First-principles data

1. hexagonal AlN [P6_3mc], germanium on the aluminum sublattice at a threading edge dislocation with b = 1/3⟨11-20⟩, Burgers vector 1/3⟨11-20⟩, line along [0001], glide plane (1-100), core structure: 4 ring, one defect per 10.0 Å of line: r2SCAN meta-GGA (remark: this method missed its lab check in Si; the clean core has a lower form, which was corrected for; the core shifts or is rebuilt, so it depends on the defects' spacing) binding energy to the dislocation (positive = attractive) at a Fermi level 0.56 eV above the VBM 0.30 eV, binding energy to the dislocation (positive = attractive) at a Fermi level 3.09 eV above the VBM 2.60 eV
2. cubic Ag [Fm-3m], carbon interstitial at an edge dislocation with Burgers vector b = 1/2⟨110⟩, 1/2⟨110⟩(111) slip system, dislocation line along ⟨112⟩, one defect every 9.9 Å along the dislocation: RPBE on PBEsol geometries (remark: the same calculation in r2SCAN missed its lab check) defect–dislocation binding energy, positive for attraction 0.20 eV
3. cubic Si [Fd-3m], substitutional Zn on the Si site at the Lomer dislocation core, Burgers vector 1/2⟨110⟩, line along ⟨110⟩, glide plane (001), core structure: 5/7 ring, one defect per 15.4 Å of line: dielectric-dependent r2SCAN hybrid on r2SCAN geometries (remark: the same calculation in r2SCAN missed its lab check; may be much too strong, as the cell's other dislocations add to the shear; the crystal between the cell's cores is strongly sheared) dislocation binding energy with the Fermi level at the middle of the band gap, positive if attractive, defect charge -1 in the bulk and -2 at the dislocation core 1.21 eV
4. cubic Ge [Fd-3m], carbon interstitial at the 90° Shockley partial, Burgers vector 1/6⟨112⟩, line along ⟨110⟩, glide plane (111), core structure: glide set, with the double-period reconstruction, one defect per 16.1 Å of line: r2SCAN meta-GGA (remark: this method missed its lab check in Si; the core shifts or is rebuilt, so it depends on the defects' spacing) binding energy to the dislocation (positive = attractive) at a Fermi level 0.02 eV above the VBM 1.90 eV, binding energy to the dislocation (positive = attractive) at a Fermi level 0.24 eV above the VBM 2.05 eV